Simulation summary

formula & system & theory & remark & result \\
\hline
gaseous MoCp(CO)3⁻ & singlet, anion of: tricarbonyl(cyclopentadienyl)molybdenum & ωB97X-D3(BJ) & - & zero-point energy 2.978 eV \\
gaseous RuI(CO) & name: carbonyliodoruthenium & ωB97X-D3(BJ) & a ground state's spin is unsure & zero-point energy 0.222 eV \\
gaseous RhF4⁻ & triplet, anion of: rhodium tetrafluoride & ωB97X-D3(BJ) & - & zero-point energy 0.203 eV; lowest harmonic wavenumber 126 cm-1; highest harmonic wavenumber 609 cm-1 \\
gaseous MgH(vinyl)⁻ & doublet, anion of: hydrido(vinyl)magnesium & ωB97X-D3(BJ) & - & zero-point energy 1.206 eV; lowest harmonic wavenumber 145 cm-1; highest harmonic wavenumber 3115 cm-1 \\
gaseous SnMe3(O2CH) & name: (formato)trimethyltin & ωB97X-D3(BJ) & - & zero-point energy 3.611 eV \\
gaseous ZnMe(NEtMe) & name: (ethylmethylamido)(methyl)zinc & ωB97X-D3(BJ) & - & zero-point energy 3.969 eV \\
gaseous Y(SH)2⁻ & singlet, anion of: bis(sulfanyl)yttrium & ωB97X-D3(BJ) & - & zero-point energy 0.445 eV; lowest harmonic wavenumber 53 cm-1; highest harmonic wavenumber 2605 cm-1 \\
gaseous WF2Cl4⁺ & doublet, cation of: tetrachlorodifluorotungsten & ωB97X-D3(BJ) & - & zero-point energy 0.290 eV; lowest harmonic wavenumber 68 cm-1; highest harmonic wavenumber 744 cm-1 \\
gaseous SiFI⁻ & doublet, anion of: fluoroiodosilylene & ωB97X-D3(BJ) & - & zero-point energy 0.071 eV \\
gaseous Rh(OH)2⁻ & triplet, anion of: dihydroxorhodium & ωB97X-D3(BJ) & - & zero-point energy 0.643 eV; lowest harmonic wavenumber 87 cm-1; highest harmonic wavenumber 3900 cm-1 \\
gaseous ZrBr3⁻ & triplet, anion of: zirconium tribromide & ωB97X-D3(BJ) & a ground state's spin is unsure & zero-point energy 0.049 eV \\
gaseous SbMe2⁻ & singlet, anion of: dimethylantimony & ωB97X-D3(BJ) & - & zero-point energy 1.933 eV \\